Calculated properties

| Crystal | Symmetry | Theory | Effective mass of electrons [mₑ] |
|---|---|---|---|
| GaB₄As₅ | Cm | optB88-vdW | 0.30 |